formula  symmetry  method  result
cesium nickel chloride (Cs2NiCl5)  P4/mmm, #123  HISS  V/N 32.6 Å^3/atom
LiSb3O4Br2  Amm2  GGA-PBEsol  calculated direct band gap 2.460 eV